{"compound": "TS2 for cleavage of the Zr–O bond of the ZrO2 model cluster Zr(OH)3-OZr(OH)3 by HF in water", "system": "no further explicit waters, etchant at 1 mol/L, a path on which the metal first binds the new group; at this point: H transfer", "method": "ωB97M-V/SMD//B3LYP-D4", "Zr-O Wiberg bond order (bond to the leaving group)": 0.47, "intrinsic atomic orbital charge on the central Zr [e]": 1.86, "intrinsic atomic orbital charge on the leaving O [e]": -0.85}
{"compound": "first intermediate in the cleavage of the Zr–O bond of the ZrO2 cluster model Zr(OH)3-OZr(OH)3 by HF2⁻ in water", "system": "3 further explicit waters, etchant at 1 mol/L, a path on which the metal first binds the new group; at this point: with the bond whole and a new group other than water on the metal", "method": "ωB97M-V/SMD//B3LYP-D4", "Zr-O Wiberg bond order (bond to the leaving group)": 0.46}
{"compound": "the first intermediate in the aqueous cleavage of the Zr-O bond of ZrF3-OSi(OH)3 (a cluster model of a silicate of Zr) by HF", "system": "3 further explicit waters, etchant at 1 mol/L, a path on which the metal first binds the new group; at this point: with the bond whole and a new group other than water on the metal", "method": "ωB97M-V/SMD//B3LYP-D4", "Zr-O Wiberg bond order (bond to the leaving group)": 0.67, "intrinsic atomic orbital charge on the central Zr [e]": 1.87, "intrinsic atomic orbital charge on the leaving O [e]": -0.99}
{"compound": "TS2 for cleavage of the Zr–O bond of the ZrO2 model cluster Zr(OH)3-OZr(OH)3 by H3PO4 in water", "system": "6 further explicit waters, etchant at 1 mol/L, a path on which the metal first binds the new group; at this point: Zr-O breaks", "method": "ωB97M-V/SMD//B3LYP-D4", "Zr-O Wiberg bond order (bond to the leaving group)": 0.05, "intrinsic atomic orbital charge on the central Zr [e]": 1.80, "intrinsic atomic orbital charge on the leaving O [e]": -0.80}
{"compound": "transition state in the aqueous cleavage of Zr-O in the Zr(OH)F2-OZr(OH)3 model cluster of ZrO2 by the OH⁻ ion", "system": "3 further explicit waters, etchant at 1 mol/L, hydrolysis; at this point: Zr-O breaks", "method": "ωB97M-V/SMD//B3LYP-D4", "Zr-O Wiberg bond order (bond to the leaving group)": 0.07, "intrinsic atomic orbital charge on the central Zr [e]": 1.85, "intrinsic atomic orbital charge on the leaving O [e]": -0.88}